Computed values

Compound & Space group & Case & Theory & Remark & Result \\
\hline
Al1 Pd6 Ta1 & No. 123 & - & r2SCAN & - & density of states within about 0.4 eV of the Fermi level 0.201 states/eV per atom \\
InBi (indium bismuthide) & No. 129 & - & PBEsol & - & density of states within about 0.4 eV of the Fermi level 0.357 states/eV per atom \\
Ga3 Mg10 Zn3 & No. 189 & Sn(Mg) center (next to 3 Ga, 2 Mg and 3 Zn), site fraction 1/20 & HSE06 & doubtful & density of states within about 0.4 eV of the Fermi level 0.305 states/eV per atom \\
Al1 C2 Nb4 P1 & No. 187 & C(P)⁰ center, supercell of 32 atoms & r2SCAN & - & density of states within about 0.4 eV of the Fermi level 0.373 states/eV per atom \\
Ag1 Al7 & No. 225 & - & HSE06 & - & density of states within about 0.4 eV of the Fermi level 0.301 states/eV per atom \\
Nb1 O8 Ti1 V2 & No. 35 & - & HSE06 & - & density of states within about 0.4 eV of the Fermi level 0.001 states/eV per atom; largest spin moment on one atom 1.615 μB \\
Ag1 Ba2 In7 & No. 115 & V(In)⁰ center (site 3 of 5), supercell of 30 atoms & r2SCAN & - & density of states within about 0.4 eV of the Fermi level 0.376 states/eV per atom \\
Au1 Hf1 Ni4 & No. 216 & V(Ni)⁰ center, supercell of 24 atoms & HSE06 & - & density of states within about 0.4 eV of the Fermi level 0.459 states/eV per atom \\
Ir1 P1 Zr2 & No. 2 & - & r2SCAN+SOC & - & density of states within about 0.4 eV of the Fermi level 0.615 states/eV per atom \\
Fe2Si3 & P-3m1 & neutral Si vacancy (11-fold site), 30-atom cell & HSE06 & - & density of states within about 0.4 eV of the Fermi level 0.452 states/eV per atom \\
PtAg7 & Fm-3m & neutral Pt vacancy, 32-atom cell & HSE12s & - & density of states within about 0.4 eV of the Fermi level 0.229 states/eV per atom \\
δ-Pd₂Al₃ & No. 164 & W(Al) center (6-fold site), 3.7% W doping & HISS & - & density of states within about 0.4 eV of the Fermi level 0.211 states/eV per atom \\
Ca1 In6 Sn1 & No. 123 & - & r2SCAN & doubtful & density of states within about 0.4 eV of the Fermi level 0.413 states/eV per atom \\
Bi1 Ni1 Se1 & No. 198 & Bi(Ni)⁰ center, supercell of 24 atoms & OFR2 & - & density of states within about 0.4 eV of the Fermi level 0.442 states/eV per atom \\
L10 CoPt & P4/mmm & Sc substituting for Co, 1 in 16 & HSE06 & doubtful: the cells may be in different spin or electronic states, so their differences needn't come from the stated change & density of states within about 0.4 eV of the Fermi level 0.349 states/eV per atom; spin polarisation near the Fermi level -37.43 %; net spin moment of the cell 36.88 μB \\
Ag3 Au11 Ga9 In1 La6 & No. 21 & - & r2SCAN & - & density of states within about 0.4 eV of the Fermi level 0.519 states/eV per atom \\